Computed values

[a dielectric-dependent hybrid + SOC] KTa₀.₇₅Nb₀.₂₅O₃–Ba₀.₅Sr₀.₅Zr₀.₂₅Ti₀.₇₅O₃ heterointerface on Ba₀.₅Sr₀.₅Zr₀.₂₅Ti₀.₇₅O₃(001): VBM of the first layer relative to the second layer = -0.214 eV, theoretical E_g(first layer) = 3.424 eV, theoretical E_g(second layer) = 3.492 eV
[HSE06] interstitial copper atom at the interface of AlAs grown on (001)-oriented GaAs, 1.56×10¹⁴ cm⁻²: ΔE (main interface site → interstitial site in bulk GaAs) = 0.15 eV, energy change on moving from the main interface site to an interstitial site in the interface = 0.00 eV, ΔE (main interface site → interstitial site in bulk AlAs) = -0.01 eV
[r²SCAN+rVV10] bcc Ta (100)/cubic PbTe (100) (remark: this method failed a lab check: work of separation): work of separation = 2.30 J m-2
[r²SCAN+rVV10] cubic YMg (110)/orthorhombic YF₃ (010) (remark: this method failed a lab check: work of separation): work of separation = 0.69 J m-2
[r²SCAN+rVV10] Sn(100) on TiSi2(111) (C54 structure): work of separation = 1.20 J m-2, W_adh (upper limit 2 × metal surface energy) = 1.19 J m-2, contact angle = 0 deg, equilibrium interface separation d_eq = 1.97 Å
[r2SCAN] Os on O-terminated diamond (001): interfacial energy = 1.18 J m-2
[r²SCAN+rVV10] orthorhombic ScAlN₂ (110)/fcc Cu (110) (remark: this method missed its lab check): bulk static ε_r of the film material along the surface normal = 10.3, bulk high-frequency dielectric constant of the film material along the film normal = 5.37
[r2SCAN] AuAl₂ on 4H-SiC (0001): interfacial energy = 2.01 J m-2
[r2SCAN] Ru3Be on amorphous ZrO2 (remark: a learned potential made the glass; this method failed a lab check: effective work function on HfO₂): eWF = 4.363 eV
[r²SCAN+rVV10] cubic LaNi₂ (111)/hexagonal MoTe₂ (0001): d_min (film–substrate) = 3.24 Å, interface dipole barrier = -1.75 eV
[r²SCAN+rVV10 with HSE06 band edges] P63/mmc La(0001) on I4/mmm Ca4Bi2O(001) (remark: this method failed a lab check: a barrier's change between two metals on one substrate): n-type Schottky barrier height = -0.08 eV, p-type Schottky barrier height = 1.01 eV
[r²SCAN+rVV10] Pm-3m HfRu(110) on Fddd Sc2Se3(001) (remark: this method failed a lab check: work of separation): work of separation = 1.83 J m-2
[r²SCAN+rVV10] scheelite CaWO₄ (101)/rhombohedral LaCuO₂ (011̄2): work of separation = 1.08 J m-2, d_min (film–substrate) = 2.25 Å, interface dipole barrier = -0.50 eV
[r²SCAN+rVV10 with HSE06 band edges] cubic C (111) covered by trigonal NiTe₂ (0001) (remark: this method failed a lab check: a barrier's change between two metals on one substrate): n-type Schottky barrier height = 4.00 eV, p-type Schottky barrier height = 1.30 eV
[r2SCAN] MoRh₃ on ZnSe (001): interfacial energy = 1.49 J m-2
[r²SCAN+rVV10] SiO₂ (001) [P4₁2₁2]/ferroelectric orthorhombic ZrO₂ (100): work of separation = 3.12 J m-2, d_min (film–substrate) = 1.64 Å, interface dipole barrier = 1.41 eV